Simulation summary

r²SCAN+rVV10 run on Y/Al co-doped CaTiO₃ perovskite (4 Y replacing Ca and 4 Al replacing Ti per 8 f.u.), single quasi-random supercell, zero stress (remark: not checked against measurements; the perovskite cell's tilts and polarity may come from its cation order) finished: energy of formation from the perovskites, 0.5 CaTiO₃ + 0.5 YAlO₃ = 69.1 meV per formula unit